## AgTe2Se (I4/mmm, No. 139), uniaxially strained by -4.5% along [001]
DFT (PBEsol) results
mean Fermi velocity: 7.270 10⁵ m/s
uniaxial stress, positive in tension: -4.303 GPa

## LiIn2Sn (Fm-3m, No. 225)
DFT (PBE) results
remark: doubtful
mean Fermi velocity: 6.674 10⁵ m/s